Crystal	Space group	Functional	Remark	Magnetization M [μB per atom]	measured
Pb3Zr5	P6_3/mcm	r²SCAN	-	0.00	-
NbLi8O6	P-1	r²SCAN	-	0.00	-
Cu4Pd3Mn	Pmm2	r²SCAN	the magnetic order is undecided	0.56	-
Gd2OSe2	Pnma	r²SCAN	-	0.00	-
Ba3AgCr4P8O32	P1	HSE	the magnetic order is undecided	0.15	-
Y3C	P-3m1	rev-vdW-DF2	-	0.00	-
Ta3ScO9	P2_1/m	r²SCAN+rVV10	-	0.00	-
Rb2SiAs2	Ibam	HSE	-	0.00	-
Mn3NiCu2O8	R-3m	r²SCAN	-	0.50	CuNi0.5Mn1.5O4 (alloy, spinel): saturation moment per atom = 0.45 μB (4.2 K)
Lu15LaO16Se8	Cm	r²SCANh	-	0.00	-
BiNi2Y5	I4/mcm	r²SCAN+rVV10	-	0.00	-
Y3AsTe3	P2_1/m	r²SCAN+rVV10	-	0.00	-